Calculated properties

MoB2 (space group P63/mmc), at the lattice parameters of CrB2 by r²SCAN-L → density of states within about 0.4 eV of the Fermi level 0.212 states/eV per atom